Simulation summary

At the LAK on r2SCAN geometries level, an In atom (bonded to 6 O; 3.19 Å from the defect) at an O vacancy holding one H (charge +1; as H on metal; the missing O was bonded to 1 In and 3 Zn; nearest metals Zn at 2.0 Å, Zn at 2.1 Å, Zn at 2.4 Å, In at 2.5 Å and In at 3.0 Å) in amorphous In-Ga-Zn-O (In:Ga:Zn = 3:1:1) (remark: such values missed their lab check, which had only other elements; a learned potential made the glass) shows a ¹¹⁵In quadrupolar coupling constant C_Q of -327 MHz. At the HSE06 on r2SCAN geometries level, an In atom (bonded to 5 O; 3.82 Å from the defect) at an O vacancy (charge +2; the missing O was bonded to 3 In; nearest metals In at 1.9 Å, In at 2.2 Å, In at 2.6 Å, In at 3.5 Å and In at 3.7 Å) in amorphous In-Ga-Zn oxide (In:Ga:Zn = 10:1:1) (remark: such values missed their lab check, which had only other elements; a learned potential made the glass; the structure isn't a minimum in HSE06; includes a lasting rearrangement of the glass) shows a ¹¹⁵In quadrupolar coupling constant C_Q of -232 MHz. At the HSE06 on r2SCAN geometries level, an In atom (with a share of the trapped electrons; neighbours O at 2.11, 2.11, 2.17 and 2.22 Å; nearest metal In at 3.11 Å; 1.99 Å from the defect) at an O vacancy (charge 0; the missing O was bonded to 4 In; nearest metals In at 2.0 Å, In at 2.0 Å, In at 2.4 Å, In at 2.7 Å and In at 4.0 Å) in amorphous In2O3 (remark: such values missed their lab check, which had only other elements; a learned potential made the glass; it may ionize in a larger cell; the sign means little, as η is near 1) shows a ¹¹⁵In quadrupolar coupling constant C_Q of -86 MHz and a ηQ of 0.98. At the LAK on r2SCAN geometries level, an In atom (bonded to 6 O; 3.99 Å from the defect) at an O vacancy holding two H (charge 0; as two H on metals; the missing O was bonded to 3 In and 1 Zn; nearest metals In at 2.1 Å, In at 2.3 Å, Zn at 2.3 Å, In at 2.4 Å and Zn at 2.9 Å) in amorphous InGaZnO4 (remark: such values missed their lab check, which had only other elements; a learned potential made the glass; includes a lasting rearrangement of the glass) shows a ¹¹⁵In quadrupolar coupling constant C_Q of -193 MHz.